Computed values

rhombohedral BaTiO3 (R3m), +1.6% biaxial strain in the (10-10) plane
functional: GGA-PBE
strain energy per atom: 2.419 meV atom⁻¹
avg. in-plane stress (+ = tension): 1.930 GPa

InN4Sc3 (I4/mmm), biaxial ε∥ = +2%, (001) plane
functional: PET-MAD-S 1.6 (machine-learned potential)
strain energy per atom: 10.04 meV atom⁻¹
avg. in-plane stress (+ = tension): 6.628 GPa